DFT results

We ran WC on neutral germanium on the tellurium site (site 2 of 2) in Y₈GaGe₃Te₄ (space group R3̄m) (32-atom simulation cell) and found that its density of states within about 0.4 eV of the Fermi energy is 0.527 states/eV per atom.
We ran GGA-PBEsol on the (001) surface plane of NiSi (nickel silicide) (space group Pmmn) (9.4 Å slab) and found that its surface energy is 2.13 J m-2.